Simulation summary

| Formula | Symmetry | Method | Electron mass (along b) [m_e] | Electron mass (along c) [m_e] |
|---|---|---|---|---|
| Sr2VO4 | Pna21 | r2SCAN+U | 4.7 | 30 |